First-principles data

[transition-state theory on rev-vdW-DF2//r2SCAN+rVV10] clean TiC(100), reaction Ru(tmm)(CO)3 → Ru(tmm)(CO)2* + CO* (Ru(tmm)(CO)3 = tricarbonyl(trimethylenemethane)ruthenium) at a full inhibitor layer of butanethiol (bound by BuSH → C4H9S* + H*; 2.5 per nm²), less one molecule per cell,, at a gas pressure of 10 Pa, in a 1.21 nm² simulation cell (remark: not checked against measurements; with estimated vibrations): log10 of the rate constant of the reaction from the adsorbed state in s⁻¹ (250 °C) = 3.8
[r2SCAN+rVV10] clean TiN(100), reaction [C6H5N]H* + TiBr4 → [C6H5N]TiBr3* + HBr at a full inhibitor layer of aniline (bound by aniline → C6H6N* + ½ H2; 4.5 per nm²), less one molecule per cell,, lateral cell area: 1.78 nm² (remark: not checked against measurements; from a constrained structure, not a true saddle; the top may be a constrained point on the way into the layer): transition-state energy (relative to the separated reactants) = -0.16 eV
[r2SCAN+rVV10] amorphous Al2O3 with 7.2 OH per nm², reaction O-H* + SiCl4 → O-SiCl3* + HCl, 1.11 nm² cell (remark: this method missed its lab check on barriers; a lower path may exist; an adduct forms first, over the path's highest saddle; one patch of a glass that a learned potential made; other bonds change too; the slab has a lower form): transition-state energy (relative to the separated reactants, after an earlier step) = -0.72 eV
[r2SCAN+rVV10] clean copper (111) surface, reaction [C2H3O2]* + HfCp(OMe)3 → OMe* + [C2H3O2]Hf(C5H5)(OMe)2* (HfCp(OMe)3 = (cyclopentadienyl)trimethoxohafnium) at a full inhibitor layer of acetic acid (bound by AcOH → C2H3O2* + ½ H2; 6.7 per nm²), lateral cell area: 1.48 nm² (remark: not checked against measurements; a product has no bond to the surface, and might desorb; a surface atom is drawn up, over an unknown barrier): reaction energy (from the separated reactants to the adsorbed products) = 1.55 eV
[optB88-vdW//r2SCAN+rVV10] amorphous HfO₂ surface with an OH density of 6.7 nm⁻², reaction SiH3(nBu) → SiH2(nBu)* + H* (with one of the surface's OH pulled off it and onto the Si in the product's settled form, so that the unit has no bond to the surface; SiH3(nBu) = butylsilane), lateral cell area: 1.19 nm² (remark: r2SCAN+rVV10 missed its lab check on barriers; one patch of a glass that a learned potential made): activation barrier (from the adsorbed state) = 1.10 eV, transition-state energy (relative to the separated reactants) = 0.14 eV
[transition-state theory on ωB97M-V//r2SCAN+rVV10] amorphous SiO₂ dried to 1.4 free OH per nm², with strained Si atoms exposed, reaction O-H* + Hf(MeCp)2Me(OMe) → O-Hf(MeCp)2(OMe)* + CH4 (Hf(MeCp)2Me(OMe) = methoxo(methyl)bis(methylcyclopentadienyl)hafnium), at a gas pressure of 10 Pa, in a 1.45 nm² simulation cell (remark: r2SCAN+rVV10 missed its lab check on sticking probabilities; one patch of a glass that a learned potential made; the slab has a lower form; with estimated vibrations): log10 of the net rate per site in s⁻¹, ignoring competing reactions (150 °C) = -10.2, log10 of the net rate per site in s⁻¹, ignoring competing reactions (250 °C) = -5.8, log10 of the net rate per site in s⁻¹, ignoring competing reactions (350 °C) = -3.0, log10 of the net rate per site in s⁻¹, ignoring competing reactions (450 °C) = -3.0
[transition-state theory on r2SCAN+rVV10] clean ruthenium (0001) surface, reaction Ru(acac)3 → C15H20O6Ru* + H* (by C-H scission; Ru(acac)3 = tris(acetylacetonato)ruthenium) at a full inhibitor layer of acetic acid (bound by AcOH → C2H3O2* + ½ H2; 7.6 per nm²), at a gas pressure of 10 Pa, in a 1.57 nm² simulation cell (remark: not checked against measurements; a higher saddle may lie on the way; a product has no bond to the surface, and might desorb; the inhibitors move aside, over an unknown barrier; with estimated vibrations): log10 of the reverse rate constant in s⁻¹ (250 °C) = -0.8
[optB88-vdW//r2SCAN+rVV10] hydrogen-passivated Si₀.₅Ge₀.₅(100)-(2×1) surface with a single H on every dimer atom, reaction Si-H* + Hf(NEtMe)4 → Si-NEtMe* + HfH(NEtMe)3 (Hf(NEtMe)4 = tetrakis(ethylmethylamido)hafnium), lateral cell area: 1.22 nm² (remark: not checked against measurements; one random arrangement of the alloy): reaction energy (from the separated reactants to the adsorbed products) = -0.75 eV, reaction energy (from the separated reactants to the separated products) = 0.30 eV, desorption energy of the gaseous product = 1.05 eV